Computed values

r2SCAN+rVV10 gives a surface Rh atom (bonded to 9 Rh, and to O and C of the adsorbate; level with the adsorbate-free surface's top heavy atom) beside reacted W(CO)6 (split into C4O4W (on Rh) and 2 × CO (on Rh)) on adsorbate-free Rh (111) facet (at a coverage of 1.01/nm²) (remark: other products may be lower) a minimum Rh–Rh bond length of 2.63 Å, a largest bond length d(Rh–Rh) of 2.73 Å, a substrate–adsorbate bond distance d(Rh–O) of 2.18 Å and a substrate–adsorbate bond distance d(Rh–C) of 2.39 Å.